Calculated properties

r²SCAN+rVV10 gives ScTa2S6 (scandium tantalum sulfide) in P-31m, No. 162 a magnetic moment per atom of 0.00 μ_B/atom.
DFT-r2SCAN gives Zn2OSe in I-42d, No. 122 a magnetic moment per atom of 0.00 μ_B/atom.
DFT-r2SCAN predicts that Ti2NbMo2 intermetallic in R-3m, No. 166 (remark: the magnetic order is undecided) has a magnetic moment per atom of 0.07 μ_B/atom.
DFT-r2SCAN gives Ca2AlO3Br in P4/nmm, No. 129 a magnetic moment per atom of 0.00 μ_B/atom.